At the G0W0@ωB97X-D3(BJ)//ωB97X-D3(BJ) level, gaseous GaMe2(hmds) (name: (bis(trimethylsilyl)amido)dimethylgallium) (remark: not checked against measurements) shows a binding energy of occupied level 14 (counted from the highest, with levels of like energy grouped) of 16.2 eV, a binding energy of occupied level 15 (counted from the highest, with levels of like energy grouped) of 21.8 eV, a binding energy of occupied level 16 (counted from the highest, with levels of like energy grouped) of 21.9 eV, a binding energy of occupied level 17 (counted from the highest, with levels of like energy grouped) of 21.9 eV, a binding energy of occupied level 18 (counted from the highest, with levels of like energy grouped) of 22.4 eV and a binding energy of occupied level 19 (counted from the highest, with levels of like energy grouped) of 22.8 eV.